First-principles data

CdHgAgY in F-43m, no. 216; r2SCAN meta-GGA; plasma energy ħω_p: 5.23 eV; vF,rms: 7.78 ×10⁵ m/s; bulk resistivity × electron mean free path: 14.6 ×10⁻¹⁶ Ω m²
Al6SrBa4 in P-6m2, no. 187; r2SCAN meta-GGA; average Bader charge of Ba: 1.03 e; average Bader charge of Sr: 1.24 e; average Bader charge of Al: -0.90 e
NaK2GeF8 in P-1, no. 2; r2SCAN meta-GGA; nearest-neighbour bond length d(Ge–F): 1.80 angstrom; NN F–F separation: 1.94 angstrom; nearest-neighbour bond length d(Na–F): 2.24 angstrom; nearest-neighbour bond length d(K–F): 2.62 angstrom
AgCu2NiSc4 in R-3m, no. 166; r2SCAN meta-GGA; EFG tensor eigenvalue Vzz for Ni: 1.85 ×10²¹ V/m²; EFG asymmetry parameter η at the Ni site: 0.00; magnitude of e²qQ/h at the Ni site: 7.27 MHz; max. NQR freq. (Ni): 3.63 MHz; EFG tensor eigenvalue Vzz for Cu: -0.17 ×10²¹ V/m²; EFG asymmetry parameter η at the Cu site: 0.00